{"formula": "Mn3Ni", "sg": "P6_3/mmc", "case": "(10-10)-oriented surface, 4.3 Å film", "xc": "LDA", "remark": "doubtful: it includes the strain energy of another functional's geometry", "surface formation energy [J/m^2]": 3.56}
{"formula": "Co5Pd3", "sg": "R3m", "case": "(11-20)-oriented surface, 3.9 Å film", "xc": "MEAM (force field)", "surface formation energy [J/m^2]": 1.98}
{"formula": "MgPt2Si2", "sg": "C2/m", "case": "(010) surface, 3.4 Å film", "xc": "r2SCAN+SOC", "remark": "doubtful: it includes the strain energy of another functional's geometry", "surface formation energy [J/m^2]": 1.98}
{"formula": "barium boride (BaB6)", "sg": "Pm-3m", "case": "(110)-oriented surface, 12.0 Å film", "xc": "MACE-MPA-0 (machine-learned potential)", "surface formation energy [J/m^2]": 1.88}